Calculated properties

compound & space group & case & method & remark & result \\
\hline
hexagonal MoReS2Se2 & P-6m2 & uniaxial [11-20] strain of -0.75% & rev-vdW-DF2 & - & density of states within about 0.2 eV of the Fermi level 0.372 states/eV per atom \\
hexagonal Li2Zn & P6/mmm & - & r2SCAN & - & density of states within about 0.2 eV of the Fermi level 0.349 states/eV per atom; mean Fermi velocity 9.165 10⁵ m/s; shear modulus (Hill average) 18.81 GPa; Young's modulus (Hill average) 47.16 GPa; elastic constant C11 63.83 GPa; elastic constant C12 15.59 GPa \\
cubic ScHfIr4 & F-43m & - & rev-vdW-DF2 & - & density of states within about 0.2 eV of the Fermi level 0.696 states/eV per atom \\
C15 ZrV2 & Fd-3m & - & LAK & - & density of states within about 0.2 eV of the Fermi level 2.242 states/eV per atom \\
rhombohedral Nb4Te3 & R-3m & same cell size and shape as Bi4Te3 & optB88-vdW & doubtful & density of states within about 0.2 eV of the Fermi level 0.931 states/eV per atom \\
RuNiAl2 & P4/mmm & +3% biaxial strain in the (001) plane & r2SCAN & - & density of states within about 0.2 eV of the Fermi level 0.315 states/eV per atom; mean Fermi velocity 5.830 10⁵ m/s; energy relative to the unstrained cell 25.00 meV/atom; mean in-plane stress, positive in tension 10.38 GPa \\
tetragonal LaFeSi & P4/nmm & uniaxial [001] strain of -1.5% & r2SCAN & - & density of states within about 0.2 eV of the Fermi level 0.901 states/eV per atom; energy relative to the unstrained cell 0.628 meV/atom; uniaxial stress, positive in tension -0.576 GPa \\
rhombohedral ordered Ge0.25Si0.75C & R3m & - & LDA & - & density of states within about 0.2 eV of the Fermi level 0.096 states/eV per atom \\
hexagonal WNbS4 & P-6m2 & -1% isotropic strain within the (0001) plane & PBE & - & density of states within about 0.2 eV of the Fermi level 0.405 states/eV per atom \\
tetragonal ordered GaTe0.6S0.4 & I4/mmm & - & r²SCAN+D4 & - & density of states within about 0.2 eV of the Fermi level 0.333 states/eV per atom \\
monoclinic Sb2RuAlO6 & C2/m & at a pressure of 12 GPa & LDA & - & density of states within about 0.2 eV of the Fermi level 0.368 states/eV per atom \\
tetragonal HfNbO4 & P-4m2 & -3.6% axial strain along [110] at fixed cross-section & PBE & - & density of states within about 0.2 eV of the Fermi level 0.660 states/eV per atom; uniaxial stress, positive in tension -16.69 GPa \\
monoclinic ZrPdTe2S2 & P2/m & - & PBEsol & - & density of states within about 0.2 eV of the Fermi level 0.291 states/eV per atom \\
trigonal PdNiSi & P3m1 & uniaxial [1-100] strain of +0.5% & PBEsol & - & density of states within about 0.2 eV of the Fermi level 0.498 states/eV per atom; energy relative to the unstrained cell 0.117 meV/atom; uniaxial stress, positive in tension 0.491 GPa \\
δ-TiH2 & Fm-3m & - & PBEsol & - & density of states within about 0.2 eV of the Fermi level 0.564 states/eV per atom; mean Fermi velocity 1.942 10⁵ m/s \\
Pb2ZrNbO6 & P4mm & - & PBEsol & - & density of states within about 0.2 eV of the Fermi level 0.434 states/eV per atom \\
In2NAs & P3m1 & - & PBEsol & - & density of states within about 0.2 eV of the Fermi level 0.194 states/eV per atom \\
trigonal Na2CoGeO4 & P-3m1 & - & PBE & - & density of states within about 0.2 eV of the Fermi level 0.384 states/eV per atom \\
orthorhombic MgAg2 & Cmcm & - & PBE & - & density of states within about 0.2 eV of the Fermi level 0.332 states/eV per atom; energy relative to the C2/m structure -49.45 meV/atom \\
HfCo2NiSi4 & Pm & on the lattice of HfCo2PdSi4 & PBE & - & density of states within about 0.2 eV of the Fermi level 0.495 states/eV per atom; largest spin moment on one atom 0.107 μB; spin polarisation near the Fermi level -6.24 % \\
trigonal In2GaSbN4 & P3m1 & - & LDA & - & density of states within about 0.2 eV of the Fermi level 0.234 states/eV per atom \\
rhombohedral Ca3SiGe5 & R3 & (0001) biaxial strain, ε∥ = -2.4%, ε⊥ = 0 & PBE & - & density of states within about 0.2 eV of the Fermi level 0.109 states/eV per atom; energy relative to the unstrained cell 13.33 meV/atom; mean in-plane stress, positive in tension -3.932 GPa \\
Cu2CdSnO4 & P-3m1 & +1.6% biaxial strain in the (11-20) plane & LDA & doubtful: the average over energy may be far from the value at the Fermi level itself, and can even change the other way & density of states within about 0.2 eV of the Fermi level 0.547 states/eV per atom \\
rhombohedral Hg4SnSe4Te & R3m & same cell size and shape as Cd4SnSe4Te & PBEsol & doubtful & density of states within about 0.2 eV of the Fermi level 0.244 states/eV per atom \\
β-molybdenum digermanide & - & +1.2% [100]/[001] shear strain & r2SCAN & - & density of states within about 0.2 eV of the Fermi level 0.158 states/eV per atom; mean Fermi velocity 4.175 10⁵ m/s; energy relative to the unstrained cell 1.080 meV/atom; shear stress 1.926 GPa \\
hexagonal TiRh & P-6m2 & same cell size and shape as TiCo & revPBE & - & density of states within about 0.2 eV of the Fermi level 1.078 states/eV per atom; mean Fermi velocity 3.092 10⁵ m/s \\
cubic ordered Ba0.5Sr0.5MnO3 & Fm-3m & - & PBE & not the ground state; doubtful & density of states within about 0.2 eV of the Fermi level 0.341 states/eV per atom; spin polarisation near the Fermi level 95.36 % \\
orthorhombic silver aluminum telluride & Amm2 & - & LDA & - & density of states within about 0.2 eV of the Fermi level 0.230 states/eV per atom; mean Fermi velocity 9.452 10⁵ m/s \\
TiNiSi4 & Amm2 & - & LDA & doubtful: the average over energy may be far from the value at the Fermi level itself, and can even change the other way & density of states within about 0.2 eV of the Fermi level 0.543 states/eV per atom \\
trigonal PtTeSe & P3m1 & - & LDA & - & density of states within about 0.2 eV of the Fermi level 0.350 states/eV per atom; mean Fermi velocity 5.490 10⁵ m/s \\
tetragonal Ti2CS2 & I4/mmm & +1% isotropic strain within the (001) plane & PBE+D3(BJ) & doubtful & density of states within about 0.2 eV of the Fermi level 0.273 states/eV per atom \\
monoclinic ordered W0.5Mo0.5P1.5Sb0.5 & Cm & - & TPSS & - & density of states within about 0.2 eV of the Fermi level 0.178 states/eV per atom \\